First-principles data

Formula & Symmetry & Method & Result \\
\hline
LaSbO$_4$ & I4$_1$/a, tetragonal & r²SCAN shifted to the HSE06 gap & ordinary index n$_o$ at 589 nm (E ⊥ c) 1.99; refractive index along the c axis at 589 nm 1.97 \\
ordered Zr$_{0.5}$Ti$_{0.5}$Se$_2$ & P2/m, monoclinic & r²SCAN+rVV10 & D(E$_F$) 0.026 per eV per atom \\
Sr$_2$Cu$_2$FeAlO$_7$ & Ima2, orthorhombic & r²SCAN+U & distance between the nearest aluminum and oxygen atoms 1.82 angstrom; distance between the nearest iron and oxygen atoms 1.88 angstrom; distance between the nearest copper and oxygen atoms 1.95 angstrom; distance between the nearest strontium and oxygen atoms 2.46 angstrom \\
Ca$_8$Mg$_2$Sn & Immm, orthorhombic & DFT (r2SCAN) & mean atomic volume 36 Å3/atom \\
Y8MgC4 & C2/m & DFT (r2SCAN) & Y 4d orbital occupancy per atom 1.9; C 2p orbital occupancy per atom 3.4; centroid of the occupied C 2p PDOS (E$_F$ = 0) -2.01 eV \\
BaY$_2$Si$_2$O$_7$F$_2$ & P$\bar{1}$, triclinic & DFT (r2SCAN) & 24 component of the elastic stiffness tensor in Voigt notation -10.4 GPa; 25 component of the elastic stiffness tensor in Voigt notation -3.4 GPa; 26 component of the elastic stiffness tensor in Voigt notation -21.2 GPa; 34 component of the elastic stiffness tensor in Voigt notation -4.0 GPa; 35 component of the elastic stiffness tensor in Voigt notation 6.0 GPa; 36 component of the elastic stiffness tensor in Voigt notation -1.8 GPa \\
Fr$_6$Co$_2$O$_5$ & Cm, monoclinic & r²SCAN+U+rVV10 shifted to the HSE06 gap & RI at 589 nm (30° from the c axis) 2.03; index of refraction for b-polarized light (589 nm) 2.05; principal refractive index at 589 nm (36° from a) 2.11 \\
Cs$_3$Y$_3$NpSe$_8$ & R$\bar{3}$m, rhombohedral & r²SCAN+rVV10 & computed VBM–CBM gap 1.3 eV \\